Computed values

Cd6SSe2Te3 (Pm) / HISS / computed direct band gap: 1.637 eV / harmonic mean of the directional hole effective masses: 0.289 m₀
ordered GaBr0.75Cl0.25 (Cm) / rVV10 / mean atomic volume: 29 A^3/atom